Calculated properties

When the point defect Hf$_\text{Nb}$ (7-fold site) in Nb$_3$B$_4$ (space group C2/m) (1/15 substitution) is calculated with PBEsol, the near-Fermi-level density of states (DOS, window half-width ≈ 0.4 eV) is 0.283 states/eV per atom.